First-principles data

r²SCAN+rVV10 gives RbTaV2O8 (space group P2/c) a computed band gap of 2.72 eV.

HSEsol gives Ge1 O3 Tl2 (space group P$\bar{1}$, triclinic) a computed band gap of 2.45 eV.

an optimally tuned hybrid with spin-orbit coupling gives Li4Cu2AsP (space group Pmn21) a computed band gap of 1.31 eV.

DFT-HSE06 gives Fe1 O4 Sr1 (space group I4$_{1}$/a, tetragonal) a computed band gap of 3.08 eV.